First-principles data

We ran DFT (PBE) on the (11-20) face of WSi3C4 (P3m1) (d_slab = 6.2 Å) and found that its E_vac − E_CBM is 4.8 eV.